DFT results

With DFT-PBE, we obtain for the Ag_{i}× defect in silver diphosphide in P21/c (24-atom host supercell) a largest shift of a host atom of 0.761 Å. With DFT-PBEsol, we obtain for the O_{i}× defect in ZrSiC2 in R3m (28-atom host supercell) a largest shift of a host atom of 0.553 Å. Calculations on the O_{i}× defect in ZrMoN2 in P-6m2 (32-atom host supercell) with DFT-r2SCAN yield a largest shift of a host atom of 2.273 Å. With DFT-PBEsol, we obtain for the Ge_{i}× defect in Ge7C in P-3m1 (48-atom host supercell) a largest shift of a host atom of 2.048 Å. Calculations on the C_{i}× defect in calcite-type cobalt(II) carbonate (40-atom host supercell) with DFT-PBE yield a largest shift of a host atom of 0.748 Å. With DFT-PBE, we obtain for a neutral N interstitial in L12 PdAu3 in Pm-3m (32-atom cell) a largest shift of a host atom of 0.183 Å. With DFT-PBE, we obtain for a neutral O vacancy (next to 1 Si) in HfSiO4 in Cmmm (24-atom cell) a largest shift of a host atom of 0.182 Å. Calculations on the B_{i}× defect in half-Heusler MgCuSn (24-atom host supercell) with DFT-r2SCAN yield a largest shift of a host atom of 0.468 Å. Calculations on the B_{i}× defect in ZrGa3 in C2/m (32-atom host supercell) with DFT-PBE yield a largest shift of a host atom of 0.427 Å. Calculations on the C_{i}× defect in niobium metal (32-atom host supercell) with DFT-PBEsol yield a largest shift of a host atom of 0.421 Å. Calculations on the F_{i}× defect in ordered Ga0.25Al0.75As in Amm2 (32-atom host supercell) with DFT-PBEsol yield a largest shift of a host atom of 0.333 Å. With DFT-PBEsol, we obtain for the B_{i}× defect in α-niobium subcarbide in Pnma (24-atom host supercell) a largest shift of a host atom of 0.077 Å. Calculations on the Ga_{i}× defect in In3Ga2AlP6 in P3m1 (36-atom host supercell) with DFT-PBEsol yield a largest shift of a host atom of 0.111 Å. Calculations on the O_{i}× defect in rhombohedral BFO in R3c (30-atom host supercell) with DFT-PBE yield a largest shift of a host atom of 0.870 Å. With DFT-PBE, we obtain for a neutral S interstitial in Mg2Pb3SnS6 in P3m1 (36-atom cell) a largest shift of a host atom of 0.819 Å. With PBE+D3(BJ), we obtain for the Li_{i}× defect in selenium in P3121 (27-atom host supercell) a largest shift of a host atom of 0.205 Å. Calculations on the O_{i}× defect in NaAg2 in Fd-3m (24-atom host supercell) with DFT-PBE yield a largest shift of a host atom of 0.207 Å. Calculations on the V_{Si}× defect (4-fold site) in silicon carbide in C2/m (48-atom host supercell) with DFT-r2SCAN yield a largest shift of a host atom of 0.457 Å. Calculations on the Hf_{i}× defect in m-hafnium dioxide (24-atom host supercell) with DFT-PBE yield a largest shift of a host atom of 0.270 Å. Calculations on a neutral P interstitial in InGaP2 in P3m1 (36-atom cell) with DFT-PBE yield a largest shift of a host atom of 1.197 Å. Calculations on the Ta_{i}× defect in ordered Ta0.5Nb0.5WSe4 in P-6m2 (36-atom host supercell) with PBE+D3(BJ) yield a largest shift of a host atom of 1.494 Å. With DFT-PBEsol, we obtain for a neutral Cu interstitial in PbSn2SSe2 in P-3m1 (24-atom cell) a largest shift of a host atom of 0.214 Å. Calculations on the O_{i}× defect in InGa3Al2N6 in P3m1 (36-atom host supercell) with DFT-PBE yield a largest shift of a host atom of 0.636 Å. Calculations on the Mn_{i}× defect in CsMnSb in P4/nmm (24-atom host supercell) with DFT-PBEsol yield a largest shift of a host atom of 0.600 Å. Calculations on a neutral F interstitial in 1T-TiSe2 in P-3m1 (27-atom cell) with r2SCAN+D3(BJ) yield a largest shift of a host atom of 0.588 Å. Calculations on the N_{i}× defect in Bi3Se4 in R-3m (28-atom host supercell) with r2SCAN+D3(BJ) yield a largest shift of a host atom of 0.679 Å. With DFT-PBE, we obtain for the Ga_{i}× defect in Ga2CO in P3m1 (36-atom host supercell) a largest shift of a host atom of 1.184 Å. With DFT-r2SCAN, we obtain for the H_{i}× defect in yttrium(III) oxide in R-3c (30-atom host supercell) a largest shift of a host atom of 0.104 Å. Calculations on the B_{i}× defect in rock salt zirconium mononitride in Fm-3m (32-atom host supercell) with DFT-PBEsol yield a largest shift of a host atom of 1.484 Å. Calculations on a neutral Li interstitial in galena (PbS) in Fm-3m (32-atom cell) with DFT-PBE yield a largest shift of a host atom of 0.323 Å. Calculations on a neutral Li interstitial in YScN2 in P3m1 (36-atom cell) with DFT-PBEsol yield a largest shift of a host atom of 0.238 Å. With PBE+D3(BJ), we obtain for the H_{i}× defect in SnSTe in P3m1 (24-atom host supercell) a largest shift of a host atom of 0.171 Å.